Computed values

Mo(110) (clean) vs. a-SiO2 (4.1 OH nm⁻²), initial uptake of (benzene)(1,3-cyclohexadiene)ruthenium with no inhibitor, gas-phase precursor at a pressure of 10 Pa by transition-state theory on rev-vdW-DF2//r²SCAN+rVV10 (no better than guessing on published processes) (remark: this method missed its lab check on sticking probabilities; first steps on ideal surfaces, not a film's selectivity; one patch of a glass that a learned potential made; the limits are for a further step that takes 1 s or no time; the slab has a lower form; this approach missed its lab check on selectivity; uptake on Mo(110) may be too high; uptake on SiO2 may be too low) -> lower bound on the uptake rate on Mo(110) relative to that on SiO2 at 150 °C, as log10 2.7, lower bound on the uptake rate on Mo(110) relative to that on SiO2 at 250 °C, as log10 3.2, lower bound on the uptake rate on Mo(110) relative to that on SiO2 at 350 °C, as log10 3.6, upper limit of log10 of the uptake rate on Mo(110) over that on SiO2 at 150 °C 6.0, upper limit of log10 of the uptake rate on Mo(110) over that on SiO2 at 250 °C 8.6, upper limit of log10 of the uptake rate on Mo(110) over that on SiO2 at 350 °C 10.3
layered hexagonal (held flat) GaN with La on 16.7% of the cation sites, clamped to the wurtzite phase's (0001) plane at +1% biaxial strain, one quasi-random Ga40La8N48 cell by GGA-PBEsol (remark: not checked against measurements) -> total energy relative to the wurtzite-structure film 396.6 meV per formula unit
methylated amorphous SiO2 (a model of SiOCH), with 2.8 Si-CH3 and 1.4 OH per nm², bis(ethylcyclopentadienyl)ruthenium adsorbed on a full inhibitor layer of butyltrihydroxysilane (bound by Si(nBu)(OH)3 → SiC4H11O3* + H*; 2.8 per nm²), less one molecule per cell,, 1.45 nm² cell, gas at 10 Pa by transition-state theory on HSE06-D3(BJ)//r²SCAN+rVV10 (remark: not checked against measurements; one patch of a glass that a learned potential made; the slab may have a lower form; with estimated vibrations) -> lg θ_eq for molecular adsorption at 250 °C, with no reactions considered -5.9
amorphous HfO2 on monolayer WS2, O atom (bonded to 1 H at 0.96 Å and 3 Hf at 2.17 to 2.61 Å; 1.4 Å into the amorphous HfO2 from the interface) in a stack by HSE06 on HSE06+D3(BJ) geometries (remark: one small model of the interface) -> q_O (IAO, ground state) -0.79 e
substrate-free HfO2 film 8 cation layers thick, cut parallel to the (100) plane of the tetragonal P42/nmc crystal, Miller indices refer to a 3.6 × 3.6 × 5.2 Å cell, 3 O per 37 Å² cell on each surface replaced by 2 F each by r²SCAN+rVV10 (remark: the same calculation in HSE06 missed its lab check; it may have no barrier to the lower form; only metastable; the k-mesh can miss a band edge) -> ionization energy from the bulk VBM at the surface with the higher vacuum level 10.18 eV, ionisation energy from the bulk band edge (face with the lower vacuum level) 10.00 eV
the third intermediate in the aqueous cleavage of the Si-O bond of SiF3-OSiH3 (a cluster model of SiO2) by HO2⁻ (keeping its O-O bond), 3 further explicit waters, etchant at 1 mol/L, associative path; at this point: adduct by B3LYP-D4/C-PCM -> r(Si–O_leaving) 1.717 Å
bare Rh(111), surface Rh atom (bonded to H and 9 Rh, and to C of the adsorbate; level with the adsorbate-free surface's top heavy atom) beside reacted SiMe3Cl (split into C2H6Si (on Rh), CH3 (on Rh) and Cl (on Rh)), coverage 1.01 per nm² by r²SCAN on r²SCAN+rVV10 geometries (remark: other products may be lower) -> ground-state q_Bader(Rh) 0.04 e, atoms-in-molecules (AIM) charge on Rh with the core vacancy present and its charge counted -0.08 e
amorphous gallium zinc oxide with an atomic Ga:Zn ratio of 1:2, O atom (bonded to 2 Ga and 2 Zn at 1.87 to 2.21 Å), undefected host, quenched structure no. 2 by r²SCAN (remark: such values missed their lab check; a learned potential made the glass) -> C_Q(¹⁷O) 1.53 MHz, η_Q 0.85
decomposition of surface-bound CCO to surface-bound C2 and oxygen adatom on Ru(10-15) by harmonic transition-state theory on optB88-vdW//rev-vdW-DF2 (remark: the same calculation in rev-vdW-DF2 missed its lab check on barriers) -> log10(k_1/s⁻¹), forward step, T = 200 °C 1.4, log10(k_1/s⁻¹), forward step, T = 300 °C 3.5, log10(k_1/s⁻¹), forward step, T = 400 °C 4.9, 300 °C reverse rate constant per site at unit coverages, log10(k/s⁻¹) -5.1
O-covered Mo(110) (0.50 ML, threefold sites, 2×1), surface O atom (bonded to 3 Mo, and to Al of the adsorbate; 0.2 Å above the adsorbate-free surface's top heavy atom; one of 2 alike) beside reacted AlCl3 (split into AlCl2 (on O) and Cl (on Mo)), θ = 0.89 nm⁻² by r²SCAN+rVV10 (remark: other products may be lower) -> smallest bond length d(O–Mo) 2.10 Å, longest O–Mo bond length 2.20 Å, O–Al(ads) bond length 1.81 Å
Ir (space group Fm-3m), free-standing 0.92 nm diameter [111] nanowire, 31 atoms per repeat by RPBE on rescaled r²SCAN geometries (remark: not checked against measurements) -> energy ΔE above the bulk crystalline phase (T = 0 K) 1.131 eV per atom, (E − E_bulk)/A at 0 K (A the nominal surface area) 2.86 J m⁻²
amorphous form of InGaZnO4, O atom (bonded to 1 In, 1 Ga and 1 Zn; 2.74 Å from the defect) at interstitial H (charge -1; as a hydroxyl; nearest metals Ga at 2.4 Å, In at 2.6 Å, Ga at 2.7 Å, Zn at 2.8 Å and In at 3.3 Å) by r²SCAN (remark: such values missed their lab check; a learned potential made the glass; it may ionize in a larger cell; metals trap two of the electrons, and in HSE06 such forms are almost never as stable as charge +1) -> C_Q(¹⁷O) 6.07 MHz, η_Q 0.53
gas-phase dissociative electron attachment e⁻ + SnMe3(OAc) → SnMe2(OAc) + CH3⁻ by PBE0-D3(BJ)//ωB97X-D3(BJ) (remark: not checked against measurements) -> thermodynamic energy threshold E_thr at 0 K 2.95 eV
AlB2-type hafnium diboride, cell and coordinates from the r²SCAN meta-GGA by r²SCAN + SOC -> ρλ along the a axis at constant λ 21.9 ×10⁻¹⁶ Ω m², (ρ₀λ)_c, constant mean free path 24.2 ×10⁻¹⁶ Ω m², resistivity scaling figure of merit ρλ (constant-λ approximation, from orientation-averaged σ) 22.6 ×10⁻¹⁶ Ω m²
gas-phase reaction ZnMe2 + NH3 → ZnMe(NH2) + CH4 by transition-state theory on ωB97M(2)//PBE0-D3(BJ) (remark: not checked against measurements; the barrier from the reactants' complex may be much higher) -> log10(k_obs/s⁻¹) under pseudo-first-order conditions, 100 Pa co-reactant, 200 °C -9.4, log10(k_obs/s⁻¹) under pseudo-first-order conditions, 100 Pa co-reactant, 300 °C -7.1, log10(k_obs/s⁻¹) under pseudo-first-order conditions, 100 Pa co-reactant, 400 °C -5.5
amorphous multicomponent oxide with In, Ga and Zn cations in a mole ratio of 5:1:6, Zn atom (bonded to 3 O and 1 H; to 4 O without the defect; 1.88 Å from the defect) at an O vacancy holding one H (charge -1; as H on metal; the missing O was bonded to 1 In, 1 Ga and 1 Zn; nearest metals Ga at 1.8 Å, Zn at 2.1 Å, In at 2.7 Å, In at 3.0 Å and Zn at 3.0 Å) by LAK on r²SCAN geometries (remark: such values missed their lab check; a learned potential made the glass; it may ionize in a larger cell; metals trap two of the electrons, and in HSE06 such forms are almost never as stable as charge +1; includes a lasting rearrangement of the glass) -> zinc-67 quadrupolar coupling C_Q 25.2 MHz
NiSi2 (space group Fm-3m), antisite disorder, long-range order parameter 0.74, where 1 is ordered and 0 random, atoms at rest, averaged over directions by PBEsol + Kubo-Greenwood (remark: not checked against measurements) -> ρ_0 97.4 μΩ-cm
interstitial oxygen in amorphous indium zinc oxide (In:Zn = 1:5), at a site where it rests at charge 0 as a peroxide ion, with O bonded to Zn at 1.99 Å, In at 2.21 Å, and O bonded to Zn at 2.03 Å, In at 2.20 Å, In at 2.47 Å by HSE06 (relaxed in HSE06) (remark: a learned potential made the glass; not checked against measurements, and a related check on crystals missed; one site in one model; includes a lasting rearrangement of the glass) -> effective correlation energy U_eff -0.78 eV
an adlayer of SiH on Si-terminated TaSi2(10-12), 1.53 nm² cell by r²SCAN+rVV10//rev-vdW-DF2 (remark: not checked against measurements) -> average formation energy per adsorbed species at 0.7 per square nanometre, relative to SiH4 and H2 in the gas phase -0.73 eV, average formation energy per adsorbed species at 2.0 per square nanometre, relative to SiH4 and H2 in the gas phase -0.81 eV, average formation energy per adsorbed species at 3.9 per square nanometre, relative to SiH4 and H2 in the gas phase -0.79 eV, average formation energy per adsorbed species at 5.9 per square nanometre, relative to SiH4 and H2 in the gas phase -0.66 eV, average formation energy per adsorbed species at 9.8 per square nanometre, relative to SiH4 and H2 in the gas phase -0.44 eV
amorphous TiO2 with 4.1 OH per nm², reaction C4H12NSi* + H2 → C4H13NSi + H* at a full inhibitor layer of bis(dimethylamino)dimethylsilane (bound by SiMe2(NMe2)2 + H* → SiC4H12N* + C2H7N; 2.0 per nm²), 1.46 nm² cell, gas at 10 Pa by transition-state theory on rev-vdW-DF2//r²SCAN+rVV10 (remark: r2SCAN+rVV10 missed its lab check on layers' densities and losses; one patch of a glass that a learned potential made; the saddle covers only part of the step; with estimated vibrations) -> log10 of the surface reaction rate constant relative to the adsorbed state, k in s⁻¹, T = 250 °C -8.9
gaseous Ir(MeCp)(CO)⁺, doublet, cation of: carbonyl(methylcyclopentadienyl)iridium by ωB97X-D3(BJ) -> net Hirshfeld charge on the Ir atom 0.33 e, Hirshfeld charge of the methylcyclopentadienyl group 0.54 e, charge on the carbonyl ligand from Hirshfeld population analysis 0.13 e, Hirshfeld ρ_s(Ir) 0.61, Hirshfeld spin population on the MeCp ligand 0.27, Hirshfeld fragment spin population ρ_spin of the carbonyl ligand 0.12
Si2N2O (space group Cmc21), interstitial Cu, in the lowest form on its migration path by DD-r²SCAN (remark: not checked against measurements) -> lowest principal value of the elastic dipole tensor for q = +1, E_F = E_VBM (positive = expansive) -7.4 eV, P_2 (principal elastic dipole components ordered P_1 ≤ P_2 ≤ P_3, positive = expansive), q = +1, E_F = E_VBM -6.9 eV, maximum eigenvalue of the elastic dipole tensor P_ij for q = +1 and E_F = E_VBM (positive = expansive) -5.1 eV
clean (-111)-oriented monoclinic ZrO2 surface, Cl atom (bonded to 2 Zr of the surface) of the adsorbed product of the step HfCl4 → HfCl3* + Cl*, θ = 0.75 nm⁻² by r²SCAN ΔSCF on r²SCAN+rVV10 geometries (remark: not checked against measurements; the product may have lower forms) -> Cl 2p3/2 BE shift (reference: Cl attached to Hf in HfCl4 vapor) -2.97 eV, Cl 2p3/2 BE shift, initial-state part (reference: Cl bonded to Hf in gas-phase HfCl4) -1.50 eV, Cl 2p3/2 BE shift due to final-state effects, referenced to Cl bound to Hf in HfCl4 vapor -1.47 eV
an isolated pair of neutral Si and Se atoms, lowest electronic state found, relative to the separate atoms by scalar-relativistic ωB97M-V (remark: not checked against measurements) -> interaction energy ΔE_int at 0.2 Å 9025.8 eV, interaction energy ΔE_int at 0.25 Å 5636.6 eV, interaction energy ΔE_int at 0.3 Å 3661.9 eV, interaction energy ΔE_int at 0.35 Å 2480.4 eV, interaction energy ΔE_int at 0.4 Å 1752.6 eV, interaction energy ΔE_int at 0.45 Å 1286.1 eV
wurtzite GaN doped with 33.3% Sc on the cation sites, (0001) film, +2% biaxial strain, Ga32Sc16N48 SQS cell, homogeneous polarization switching via the h-BN-like structure by LDA (remark: not checked against measurements) -> polarization reversal barrier 203.0 meV per formula unit, E_reversed − E_initial (dopants fixed in place) 0.8 meV per formula unit
the reaction CH3NH2* → CH3NH* + H* on Al-terminated RuAl(100) by harmonic transition-state theory on optB88-vdW//rev-vdW-DF2 (remark: the same calculation in rev-vdW-DF2 missed its lab check on barriers; the program warned about an electronic state) -> log10(k_1/s⁻¹), forward step, T = 200 °C 4.2, log10(k_1/s⁻¹), forward step, T = 300 °C 5.7, log10(k_1/s⁻¹), forward step, T = 400 °C 6.8
alpha-aluminium oxide (space group R-3c, No. 167), Sb substitutional on Al (Sb_{Al}), lowest-energy configuration for each charge state by HSE (remark: not checked against measurements) -> charge-state transition level (0/−) referenced to the VBM 6.82 eV, ∂(ε(0/-1) − E_VBM)/∂P 25 meV/GPa, d[E_C − ε(0/-1)]/dP 27 meV/GPa
Pt (111), bare, reaction Mo(CO)6 → Mo(CO)5* + CO*, supercell area of 1.07 nm² by RPBE//r²SCAN+rVV10 (remark: r2SCAN+rVV10 missed its lab check on barriers; its electronic state is in doubt) -> TS energy relative to separated reactants -0.13 eV
Rb5Cd2Tl11 (space group Amm2), r2SCAN structure, axes a < c < b by r²SCAN + SOC + Boltzmann transport with a constant mean free path (remark: the same calculation in r2SCAN missed its lab check; may not be converged; so anisotropic that a polycrystal's value can lie far from the mean) -> apparent charge-carrier density from the modulus of the mean Hall constant at 295 K 0.0686 ×10²² cm⁻³, μ_H(295 K) per nm of mean free path 7.87 cm² V⁻¹ s⁻¹
α-calcium difluoride, O substitutional on F (O_{F}) by DD-RSH-CAM -> distance between O and its nearest neighbor Ca in the 0 charge state 2.38 Å, O dopant offset from the lattice site at q = 0 0.00 Å, distance between O and its nearest neighbor Ca in the -1 charge state 2.21 Å, O dopant offset from the lattice site at q = -1 0.00 Å
initially clean asymmetric-dimer Si(100)-p(2×2) with Cl added to a coverage of 1.7 × 10¹⁴ atoms/cm², recoil ejection of SiCl from the surface, T = 0 K, supercell area 1.18 nm², one trajectory following a 9.227 eV outward normal recoil of the whole SiCl species, with its Si atom 1.93 Å deeper than the topmost atom and 3 Si–Si bonds to the surface by r²SCAN molecular dynamics -> restoring force on SiCl at 122.9 fs 0.54 eV/Å, restoring force on SiCl at 157.04 fs 0.22 eV/Å
gas-phase reaction BHMe2 → BHMe + Me by PBE0-D3(BJ) -> reactant B-C distance to the leaving group 1.557 Å, total bond order to the leaving ligand (Wiberg-Mayer analysis) 1.06, inverse compliance constant of the breaking bond 380 N/m, net charge on the dissociating ligand in the undissociated reactant from Bader analysis -0.67 e, ΔE_elec for dissociation into unrelaxed fragments 494 kJ/mol